Calculated properties

Formula	Symmetry	Case	Functional	Remark	Result
GaAlZn8	C2/m	-1.5% biaxial strain in the (001) plane	HSE06	doubtful: it relaxed to a cell whose proportions differ from the given one's by over 8%	density of states within about 0.2 eV of the Fermi level 0.257 states/eV per atom; energy relative to the unstrained cell 2.472 meV/atom; mean in-plane stress, positive in tension -1.290 GPa
Hf4BN3	Pm-3m	-	revTPSS	-	density of states within about 0.2 eV of the Fermi level 0.277 states/eV per atom